Simulation summary

Within DFT-PBEsol, YMoO$_3$ (Pnma) (+2.4% [001] uniaxial strain, lateral dimensions fixed) (remark: not the ground state) is found to have a net magnetic moment of 0.15 μB/atom.

ordered Zr$_{1.5}$Hf$_{0.5}$Cu (P4/mmm) was studied in optPBE-vdW, where its volume equals 19.4 Å³/atom.